{"formula": "monoclinic ZrO2", "sg": "P21/c", "case": "Si on Zr's site next to Si on Zr's site, charge -1, spin 1/2, about C1 symmetry, nucleus: Zr with 7 O at 2.03 to 2.31 Å, 5.79 Å from the atom with the most spin", "xc": "PBEsol on HSE06 geometries", "remark": "not checked against measurements; this charge is never the stable one", "quadrupole coupling eQVzz/h of ⁹¹Zr [MHz]": -26.2}